Calculated properties

| compound | symmetry | system | functional | average outward movement of the atoms coordinating the defect site [Å] | maximum host-atom displacement Δr_max [Å] |
|---|---|---|---|---|---|
| CrAg8 | I4/mmm | neutral Ag monovacancy (V_Ag) (next to 10 Ag and 2 Cr), supercell size: 27 atoms | DFT-r2SCAN | -0.031 | 0.047 |
| RuCoCu2Al6 | P3m1 | neutral Cu monovacancy (V_Cu) (next to 8 Al and 3 Ru), supercell size: 40 atoms | DFT-r2SCAN | 0.009 | 0.078 |
| Nb2CSe2 | P-3m1 | neutral Nb vacancy, 35-atom cell | r2SCAN+rVV10 | 0.091 | 0.143 |
| SrIrCoO6 | P312 | neutral O monovacancy (V_O), supercell size: 27 atoms | DFT-r2SCAN | 0.043 | 0.280 |
| MgTa2Pd9 | P4/mmm | neutral Ta monovacancy (V_Ta), supercell size: 24 atoms | DFT-r2SCAN | -0.003 | 0.157 |
| Ge3Sb2Se2Te4 | Cm | neutral Ge monovacancy (V_Ge) (site 1 of 3), supercell size: 33 atoms | r2SCAN+rVV10 | -0.027 | 0.143 |
| Ni9Al2Ge | P4/mmm | neutral Ge vacancy, 48-atom cell | DFT-r2SCAN | -0.036 | 0.040 |
| MgZrCo | Cmcm | neutral Zr monovacancy (V_Zr), supercell size: 36 atoms | DFT-PBEsol | -0.149 | 0.378 |
| KCa2O6I | R3 | neutral Ca-on-I antisite defect (Ca_I), supercell size: 40 atoms | DFT-r2SCAN | 0.201 | 0.623 |
| Y2ScGaN | P4/mmm | neutral Ga-on-N antisite defect (Ga_N), supercell size: 30 atoms | DFT-r2SCAN | 0.176 | 0.559 |
| TaSn3SSe7 | Pm | neutral Se vacancy (site 3 of 7), 24-atom cell | r2SCAN+D3(BJ) | 0.013 | 0.237 |
| Al2S2Se | I41md | neutral S-on-Se antisite defect (S_Se), supercell size: 40 atoms | DFT-HSE06 | -0.033 | 0.043 |
| ZrRh5Si | P4/mmm | neutral Rh-on-Si antisite, 28-atom cell | DFT-r2SCAN | 0.069 | 0.072 |
| I (elemental iodine) | P2/c | neutral monovacancy (V_I) (site 2 of 2), supercell size: 32 atoms | rVV10 | -0.009 | 0.164 |
| Ru3IrCu2Al6 | P4mm | neutral Ru monovacancy (V_Ru) (site 1 of 3), supercell size: 48 atoms | DFT-r2SCAN | -0.004 | 0.033 |
| Ta2Pt2Se5Te3 | P3m1 | neutral Se-on-Te antisite defect (Se_Te) (site 2 of 3), supercell size: 36 atoms | r2SCAN+D3(BJ) | -0.087 | 0.090 |
| ScInGaN3 | P3m1 | neutral Ga vacancy (site 2 of 2), 36-atom cell | DFT-r2SCAN | 0.546 | 0.658 |
| CdZn6Te7 | R3m | neutral Te monovacancy (V_Te) (site 3 of 7), supercell size: 42 atoms | DFT-PBEsol | -0.395 | 0.891 |
| TiPdNiSn | F-43m | neutral Ni-on-Pd antisite, 32-atom cell | DFT-r2SCAN | -0.074 | 0.076 |
| Hf2RhNiCu2Al2 | P-4m2 | neutral Hf-on-Rh antisite defect (Hf_Rh), supercell size: 32 atoms | DFT-r2SCAN | 0.076 | 0.088 |
| ZrTi2PdO | I4/mcm | neutral Zr-on-Ti antisite, 30-atom cell | DFT-r2SCAN | 0.080 | 0.083 |
| Cs2CuAuCl2Br4 | I4/mmm | neutral Br monovacancy (V_Br), supercell size: 30 atoms | DFT-r2SCAN | 0.034 | 0.380 |
| Bi4Sb2Se3Te6 | P3m1 | neutral Bi monovacancy (V_Bi) (site 2 of 4), supercell size: 45 atoms | r2SCAN+D3(BJ) | -0.089 | 0.208 |
| HgZnSSe | Pm | neutral Se-on-S antisite defect (Se_S) (next to 1 Hg and 3 Zn), supercell size: 32 atoms | DFT-HSE06 | 0.086 | 0.098 |
| Ba2TiRuO6 | I4/mmm | neutral Ti-on-Ba antisite defect (Ti_Ba), supercell size: 30 atoms | DFT-r2SCAN | -0.068 | 0.694 |
| AgZn4In | F-43m | neutral In monovacancy (V_In), supercell size: 24 atoms | DFT-r2SCAN | -0.088 | 0.151 |
| Zn2Si3O8 | C2/m | neutral Si-on-Zn antisite defect (Si_Zn), supercell size: 26 atoms | DFT-PBEsol | -0.087 | 0.734 |
| CoPt2Al | P4/mmm | neutral Al-on-Pt antisite defect (Al_Pt), supercell size: 32 atoms | DFT-PBEsol | -0.011 | 0.112 |
| HfTa3C4 | Cmmm | neutral Ta monovacancy (V_Ta) (site 1 of 2), supercell size: 32 atoms | DFT-r2SCAN | 0.081 | 0.099 |
| Mg2SiO4 (dimagnesium silicate) | I-42d | neutral O monovacancy (V_O), supercell size: 56 atoms | DFT-HSE06 | -0.194 | 0.205 |
| LiHAlPO5 | P-1 | neutral Li-on-Al antisite defect (Li_Al) (site 1 of 2), supercell size: 36 atoms | DFT-r2SCAN | 0.110 | 0.163 |
| La2Y4Sn3O2 | I4/mmm | neutral Y-on-Sn antisite defect (Y_Sn) (8-fold site), supercell size: 33 atoms | DFT-r2SCAN | 0.102 | 0.166 |